DFT-r2SCAN run on Hf5 N4 (space group P-3m1), without spin polarization finished: atomic volume = 12.9 Å3/atom
DFT-r2SCAN run on Hf2NbC3 (space group P-3m1), neutral C vacancy, C-rich finished: defect formation energy = 0.82 eV